Simulation summary

Within r2SCAN + T-matrix and Boltzmann transport, Mo on the C site in 4H-SiC (4H polytype, C(h) site, neutral, Mo relaxed off-site into an interstitial-vacancy-like configuration, defect concentration 1×10²⁰ cm⁻³, directionally averaged) (remark: this method missed its lab check) is found to have a lattice thermal conductivity (T = 300 K, boundary mean free path Λb = 20 nm) of 20.5 W/m·K, a lattice thermal conductivity (T = 300 K, boundary mean free path Λb = 100 nm) of 36.6 W/m·K and a lattice thermal conductivity (T = 300 K, boundary mean free path Λb = 1000 nm) of 59.2 W/m·K.